When a Si atom (bonded to 1 H at 1.51 Å and 3 Si at 2.32 to 2.35 Å; bonded to the added H; 2.2 Å into the Si from the interface) at In on Si's site with added H (charge 0; 3.2 Å into the Si from the interface) in a stack of SiO2 on Si(001) is calculated with HSE06 ΔSCF (remark: atoms' shifts narrowly missed their lab check; one small model of the interface; the frozen core made Si's shifts 12% too large in test molecules), the Si 2p XPS chemical shift from the mean binding energy inside the defect-free silicon is 0.19 eV.
We ran optB88-vdW//rev-vdW-DF2 on the reaction ZrCp2Cl2* + AlCl3* → ZrCp2Cl* + AlCl4* on Al-terminated D023-ZrAl3(110) (remark: the same calculation in rev-vdW-DF2 missed its lab check; a lower minimum lies just before the saddle; only an estimate, as no saddle converged; further bonds break past the saddle) and found that its activation energy relative to the separately adsorbed reactants is 0.46 eV.
We ran r²SCAN+rVV10 on the band of the scissor of CH2 bonded to C and Ir (2 modes per cell) at the reacting site after the step ZnEt* → Zn* + Et* (earlier: ZnEt2 dissociates at its bond to Et) on clean Ir(111) (A_cell = 1.0 nm²) (remark: not checked against measurements; noisy force constants; the product may have lower forms) and found that its IR intensity per cell from the dynamic dipole normal to the surface is 2.1 km/mol.
We ran r²SCAN+rVV10 on SiHMe3 adsorbed on a free monolayer of WS2 (molecular adsorption, coverage 0.72 nm⁻²) and found that its nearest nonbonded approach of adsorbate H to surface S is 3.00 angstrom.